Crystal & Case & Theory & Remark & Result \\
\hline
a-BN with sp² hybridization & one H2 molecule, static structure, most stable location in one simulation box, center-to-nearest-atom distance in undisturbed glass: 2.88 Å, shortest contact: H···N 2.68 Å & r2SCAN+rVV10 & the glass is a bond-switching model; for the intact gas, which may also react with the glass & harmonic wavenumber of the guest with the glass held still (highest mode) 4310 cm-1; harmonic wavenumber of the guest with the glass held still (2nd highest mode) 400 cm-1; harmonic wavenumber of the guest with the glass held still (3rd highest mode) 360 cm-1; harmonic wavenumber of the guest with the glass held still (4th highest mode) 320 cm-1; harmonic wavenumber of the guest with the glass held still (5th highest mode) 270 cm-1; harmonic wavenumber of the guest with the glass held still (6th highest mode) 170 cm-1 \\
organosilicate glass (SiCOH) with one methyl group to three Si (modelled as Si30C10O55H30) & one NH3 molecule, at one cell's lowest site, centred 2.28 Å from the nearest atom of the undisturbed glass, closest contact N to Si 2.06 Å, at rest & r2SCAN+rVV10 & the glass is a bond-switching model & harmonic wavenumber of the guest with the glass held still (highest mode) 3540 cm-1; harmonic wavenumber of the guest with the glass held still (2nd highest mode) 3520 cm-1; harmonic wavenumber of the guest with the glass held still (3rd highest mode) 3410 cm-1; harmonic wavenumber of the guest with the glass held still (4th highest mode) 1640 cm-1; harmonic wavenumber of the guest with the glass held still (5th highest mode) 1620 cm-1; harmonic wavenumber of the guest with the glass held still (6th highest mode) 1270 cm-1 \\
hydrogenated silicon nitride glass (SiN:H, H atomic fraction 20%) represented by Si$_{44}$N$_{62}$H$_{26}$ & one Xe atom, transition state at the bottleneck of one cell, ring of 7 Si and 7 N atoms, centered 1.38 Å from the nearest atom of the unperturbed glass, shortest contact Xe–H 2.28 Å & r2SCAN+rVV10 & the glass is a bond-switching model; bonds of the glass change & harmonic wavenumber of the guest with the glass held still (highest mode) 210 cm-1; harmonic wavenumber of the guest with the glass held still (2nd highest mode) 140 cm-1 \\
densified amorphous SiO2 & one NH3 molecule, at one cell's lowest site, centred 1.84 Å from the nearest atom of the undisturbed glass, closest contact H to O 1.84 Å, at rest & r2SCAN+rVV10 & the glass is a bond-switching model & harmonic wavenumber of the guest with the glass held still (highest mode) 3490 cm-1; harmonic wavenumber of the guest with the glass held still (2nd highest mode) 3400 cm-1; harmonic wavenumber of the guest with the glass held still (3rd highest mode) 3330 cm-1; harmonic wavenumber of the guest with the glass held still (4th highest mode) 1650 cm-1; harmonic wavenumber of the guest with the glass held still (5th highest mode) 1610 cm-1; harmonic wavenumber of the guest with the glass held still (6th highest mode) 1350 cm-1 \\
phosphosilicate glass (P/Si molar ratio 0.125, simulated as Si$_{32}$P$_4$O$_{74}$) & one HF molecule, TS at one cell's bottleneck, 8 Si/1 P/9 O ring, center 2.24 Å from nearest undisplaced glass atom, min. contact H–O 1.51 Å & r2SCAN+rVV10 & the glass is a bond-switching model & harmonic wavenumber of the guest with the glass held still (highest mode) 3360 cm-1; harmonic wavenumber of the guest with the glass held still (2nd highest mode) 940 cm-1; harmonic wavenumber of the guest with the glass held still (3rd highest mode) 620 cm-1; harmonic wavenumber of the guest with the glass held still (4th highest mode) 290 cm-1; harmonic wavenumber of the guest with the glass held still (5th highest mode) 220 cm-1 \\
organosilicate glass (SiCOH) with two methyl groups to three Si (modelled as Si27C18O45H54) & one NH3 molecule, at one cell's lowest site, centred 2.29 Å from the nearest atom of the undisturbed glass, closest contact N to Si 2.03 Å, at rest & r2SCAN+rVV10 & the glass is a bond-switching model & harmonic wavenumber of the guest with the glass held still (7th highest mode) 780 cm-1; harmonic wavenumber of the guest with the glass held still (8th highest mode) 730 cm-1; harmonic wavenumber of the guest with the glass held still (9th highest mode) 380 cm-1; harmonic wavenumber of the guest with the glass held still (10th highest mode) 240 cm-1; harmonic wavenumber of the guest with the glass held still (11th highest mode) 210 cm-1; harmonic wavenumber of the guest with the glass held still (12th highest mode) 170 cm-1 \\
amorphous SiCN:H dielectric whose H atomic fraction is 21% (represented by Si$_{46}$N$_{32}$C$_{26}$H$_{28}$) & one Ne atom, static structure, most stable location in one simulation box, center-to-nearest-atom distance in undisturbed glass: 2.21 Å, shortest contact: Ne···H 2.22 Å & r2SCAN+rVV10 & the glass is a bond-switching model & harmonic wavenumber of the guest with the glass held still (highest mode) 120 cm-1; harmonic wavenumber of the guest with the glass held still (2nd highest mode) 100 cm-1; harmonic wavenumber of the guest with the glass held still (3rd highest mode) 60 cm-1 \\
amorphous hydrogenated silicon carbide (a-SiC:H) containing 42 at.% hydrogen (Si$_{40}$C$_{44}$H$_{60}$ model) & one Xe atom, static structure, most stable location in one simulation box, center-to-nearest-atom distance in undisturbed glass: 2.51 Å, shortest contact: Xe···H 2.63 Å & r2SCAN+rVV10 & the glass is a bond-switching model & harmonic wavenumber of the guest with the glass held still (highest mode) 100 cm-1; harmonic wavenumber of the guest with the glass held still (2nd highest mode) 60 cm-1; harmonic wavenumber of the guest with the glass held still (3rd highest mode) 30 cm-1 \\
amorphous SiBCN with 8% H (modelled as Si28B24N54C8H10) & one triplet O2 molecule, at one cell's lowest site, centred 2.52 Å from the nearest atom of the undisturbed glass, closest contact O to H 2.30 Å, at rest & r2SCAN+rVV10 & the glass is a bond-switching model; the search can miss sites where the gas takes an electron or reacts & harmonic wavenumber of the guest with the glass held still (highest mode) 1570 cm-1; harmonic wavenumber of the guest with the glass held still (2nd highest mode) 140 cm-1; harmonic wavenumber of the guest with the glass held still (3rd highest mode) 120 cm-1; harmonic wavenumber of the guest with the glass held still (4th highest mode) 110 cm-1; harmonic wavenumber of the guest with the glass held still (5th highest mode) 50 cm-1; harmonic wavenumber of the guest with the glass held still (6th highest mode) 50 cm-1 \\
Si$_{28}$B$_6$P$_4$O$_{75}$ glass (a borophosphosilicate with Si, B and P in the atomic proportions 14:3:2) & one Kr atom, geometry: transition state, site: bottleneck of one cell, ring atoms: 7 Si, 1 B, 3 P, 11 O, center to nearest atom of undisturbed glass: 2.3 Å, closest contact: Kr–O 2.76 Å & r2SCAN+rVV10 & the glass is a bond-switching model & harmonic wavenumber of the guest with the glass held still (highest mode) 170 cm-1; harmonic wavenumber of the guest with the glass held still (2nd highest mode) 80 cm-1 \\
amorphous SiOCN network in which 11% of the atoms are hydrogen (simulation cell Si$_{40}$O$_{40}$N$_{18}$C$_{10}$H$_{14}$) & one CH4 molecule, at rest in the lowest-energy site of one cell, centered 2.6 Å from the nearest atom of the pristine glass, shortest H–H contact 2.35 Å & r2SCAN+rVV10 & the glass is a bond-switching model & harmonic wavenumber of the guest with the glass held still (7th highest mode) 1320 cm-1; harmonic wavenumber of the guest with the glass held still (8th highest mode) 1310 cm-1; harmonic wavenumber of the guest with the glass held still (9th highest mode) 1300 cm-1; harmonic wavenumber of the guest with the glass held still (10th highest mode) 180 cm-1; harmonic wavenumber of the guest with the glass held still (11th highest mode) 150 cm-1; harmonic wavenumber of the guest with the glass held still (12th highest mode) 110 cm-1 \\
La$_2$O$_3$ with an amorphous structure & one H2O molecule, static structure, most stable location in one simulation box, center-to-nearest-atom distance in undisturbed glass: 2.45 Å, shortest contact: H···O 1.51 Å & r2SCAN+rVV10 & a learned potential made the glass; bonds of the glass change; for the intact gas, which may also react with the glass; the energy may include a settling of the glass & harmonic wavenumber of the guest with the glass held still (7th highest mode) 330 cm-1; harmonic wavenumber of the guest with the glass held still (8th highest mode) 280 cm-1; harmonic wavenumber of the guest with the glass held still (9th highest mode) 210 cm-1 \\
amorphous SiOC (9 at.% C, no H, modeled as Si$_{42}$C$_{10}$O$_{64}$) & one Cl2 molecule, TS at one cell's bottleneck, 10 Si/1 C/9 O ring, center 2.39 Å from nearest undisplaced glass atom, min. contact Cl–O 2.62 Å & r2SCAN+rVV10 & the glass is a bond-switching model; for the intact gas, which may also react with the glass & harmonic wavenumber of the guest with the glass held still (highest mode) 540 cm-1; harmonic wavenumber of the guest with the glass held still (2nd highest mode) 270 cm-1; harmonic wavenumber of the guest with the glass held still (3rd highest mode) 160 cm-1; harmonic wavenumber of the guest with the glass held still (4th highest mode) 140 cm-1; harmonic wavenumber of the guest with the glass held still (5th highest mode) 50 cm-1 \\
Si$_{32}$C$_{16}$O$_{48}$H$_{32}$ supercell representing OSG (SiCOH) with one CH$_2$ bridge per three oxygen bridges & one CO2 molecule, static structure, most stable location in one simulation box, center-to-nearest-atom distance in undisturbed glass: 2.94 Å, shortest contact: O···H 2.75 Å & r2SCAN+rVV10 & the glass is a bond-switching model & harmonic wavenumber of the guest with the glass held still (7th highest mode) 60 cm-1; harmonic wavenumber of the guest with the glass held still (8th highest mode) 40 cm-1 \\
fluorinated silica glass (SiOF) at 7 at.% F (simulated as Si$_{36}$F$_8$O$_{68}$) & one NH3 molecule, static structure, most stable location in one simulation box, center-to-nearest-atom distance in undisturbed glass: 2.38 Å, shortest contact: N···Si 2.05 Å & r2SCAN+rVV10 & the glass is a bond-switching model & harmonic wavenumber of the guest with the glass held still (7th highest mode) 780 cm-1; harmonic wavenumber of the guest with the glass held still (8th highest mode) 750 cm-1; harmonic wavenumber of the guest with the glass held still (9th highest mode) 340 cm-1; harmonic wavenumber of the guest with the glass held still (10th highest mode) 280 cm-1; harmonic wavenumber of the guest with the glass held still (11th highest mode) 250 cm-1; harmonic wavenumber of the guest with the glass held still (12th highest mode) 190 cm-1 \\
amorphous SiCN:H dielectric whose H atomic fraction is 39% (represented by Si$_{36}$N$_{22}$C$_{28}$H$_{54}$) & one CH4 molecule, saddle point at one cell's diffusion bottleneck, centred 2.11 Å from the closest atom of the pristine glass, with a shortest contact of 1.95 Å (H–H) & r2SCAN+rVV10 & the glass is a bond-switching model & harmonic wavenumber of the guest with the glass held still (13th highest mode) 170 cm-1; harmonic wavenumber of the guest with the glass held still (14th highest mode) 110 cm-1 \\
hydrogenated a-C containing 36 atom % H (C$_{96}$H$_{54}$ supercell) & one Xe atom, static structure, most stable location in one simulation box, center-to-nearest-atom distance in undisturbed glass: 2.62 Å, shortest contact: Xe···H 2.72 Å & r2SCAN+rVV10 & the glass is a bond-switching model & harmonic wavenumber of the guest with the glass held still (highest mode) 90 cm-1; harmonic wavenumber of the guest with the glass held still (2nd highest mode) 70 cm-1; harmonic wavenumber of the guest with the glass held still (3rd highest mode) 30 cm-1 \\
HfSiO$_4$ with an amorphous structure & one Kr atom, static structure, most stable location in one simulation box, center-to-nearest-atom distance in undisturbed glass: 3.24 Å, shortest contact: Kr···O 3.31 Å & r2SCAN+rVV10 & a learned potential made the glass & harmonic wavenumber of the guest with the glass held still (highest mode) 70 cm-1; harmonic wavenumber of the guest with the glass held still (2nd highest mode) 50 cm-1; harmonic wavenumber of the guest with the glass held still (3rd highest mode) 30 cm-1 \\
hydrogenated amorphous silicon, with 10% H (modelled as H12Si108) & one CH4 molecule, at one cell's lowest site, centred 2.09 Å from the nearest atom of the undisturbed glass, closest contact H to H 2.06 Å, at rest & r2SCAN+rVV10 & a learned potential made the glass & harmonic wavenumber of the guest with the glass held still (7th highest mode) 1300 cm-1; harmonic wavenumber of the guest with the glass held still (8th highest mode) 1300 cm-1; harmonic wavenumber of the guest with the glass held still (9th highest mode) 1290 cm-1; harmonic wavenumber of the guest with the glass held still (10th highest mode) 380 cm-1; harmonic wavenumber of the guest with the glass held still (11th highest mode) 280 cm-1; harmonic wavenumber of the guest with the glass held still (12th highest mode) 240 cm-1 \\
organosilicate glass (SiCOH) with CH3/Si = 1 (Si$_{22}$C$_{22}$O$_{33}$H$_{66}$ model) & one CO2 molecule, static structure, most stable location in one simulation box, center-to-nearest-atom distance in undisturbed glass: 2.13 Å, shortest contact: C···H 2.56 Å & r2SCAN+rVV10 & the glass is a bond-switching model & harmonic wavenumber of the guest with the glass held still (highest mode) 2410 cm-1; harmonic wavenumber of the guest with the glass held still (2nd highest mode) 1350 cm-1; harmonic wavenumber of the guest with the glass held still (3rd highest mode) 630 cm-1; harmonic wavenumber of the guest with the glass held still (4th highest mode) 620 cm-1; harmonic wavenumber of the guest with the glass held still (5th highest mode) 140 cm-1; harmonic wavenumber of the guest with the glass held still (6th highest mode) 120 cm-1 \\
Si$_4$O$_5$N$_2$ with an amorphous structure & one CO2 molecule, static structure, most stable location in one simulation box, center-to-nearest-atom distance in undisturbed glass: 2.58 Å, shortest contact: C···O 2.68 Å & r2SCAN+rVV10 & a learned potential made the glass; for the intact gas, which may also react with the glass & harmonic wavenumber of the guest with the glass held still (7th highest mode) 140 cm-1; harmonic wavenumber of the guest with the glass held still (8th highest mode) 100 cm-1; harmonic wavenumber of the guest with the glass held still (9th highest mode) 90 cm-1 \\